DFT results

crystal & symmetry & case & functional & result \\
\hline
VBaPO$_6$ & P312, No. 149 & on the lattice of BaVAsO6 & PBEsol+U & calculated band gap 1.69 eV \\
MgCN2 & R-3m & -1% uniaxial strain along [0001] & CHGNet 0.3.0 (machine-learned potential) & volume 11.3 A^3/atom \\
Hf$_2$TiCN$_2$ & I4mm, No. 107 & - & PET-OMAD-S (machine-learned potential) & elastic stiffness constant C$_{44}$ 133.3 GPa; Poisson's ratio (Voigt–Reuss–Hill average) 0.225; aggregate compressional wave velocity V$_P$ 6.481 km s⁻¹; v$_t$ (polycrystal) 3.859 km s⁻¹; Θ$_D$ (elastic) 571.1 K \\
AlCs$_2$H$_5$ & P4/mmm, No. 123 & - & SevenNet-0 (machine-learned potential) & K$_0$ 15 GPa \\